Simulation summary

[DFT-r2SCAN] Co3Fe3Si2 in Pn-3m: formation energy = -0.38 eV per atom